When an F atom (bonded to 2 Hf of the surface) of reacted F2 (split into 2 × F (on Hf)) on bare, unpassivated (-111) surface of the monoclinic polymorph of HfO2 (coverage 0.76 per nm²) is calculated with PBEsol ΔSCF on r2SCAN+rVV10 geometries (remark: not checked against measurements; other products may be lower), the F 1s core-level shift with respect to F bound to another F in gaseous F2 is -6.96 eV.
We ran RPBE on Rh self-diffusion along the coincidence interface of Rh(111) with Ti(0001) (matched at 16:13 surface cells, rotated by 13.9°, Ti strained by 1.6% and 1.6%) (remark: the same calculation in r2SCAN missed its lab check; an idealized interface; metastable, as the host can rebuild around the defect; a lower path may exist) and found that its total activation energy for diffusion along [-101] is 2.88 eV and its total activation energy for diffusion along [1-21] is 2.88 eV.
When an O atom (bonded to 1 In and 2 Zn; 3.93 Å from the defect) at interstitial H (charge +1; as a hydroxyl; nearest metals Zn at 2.4 Å, Zn at 2.5 Å, Zn at 2.5 Å, Zn at 2.6 Å and Zn at 2.7 Å) in amorphous ternary oxide containing indium and zinc in a mole ratio of 1 to 5 is calculated with LAK on r2SCAN geometries (remark: such values missed their lab check; a learned potential made the glass; includes a lasting rearrangement of the glass; the sign means little, as η is near 1), the ¹⁷O quadrupolar coupling constant C_Q is 3.08 MHz.
We ran ωB97M-V//r2SCAN+rVV10 on the reaction O-Si(SiCl3)Cl2* + H → O-Si(SiCl3)Cl* + HCl (ligand's removal by a hydrogen atom; following O-H* + Si2Cl6 → O-Si(SiCl3)Cl2* + HCl; the grafted Si is bonded to one O of the surface; SiCl3 = trichlorosilyl) on α-cristobalite SiO2(101) with 4.9 Q3 silanols (single Si-OH) per nm² (1.63 nm² cell) (remark: not checked against measurements) and found that its forward reaction barrier from the adsorbed state is 0.81 eV, its ETS relative to separated reactants is 0.85 eV, its reverse barrier height with respect to the products in their adsorbed state is 0.85 eV and its Ea,overall incl. desorption (largest energy increase from any state to a later one) is 0.85 eV.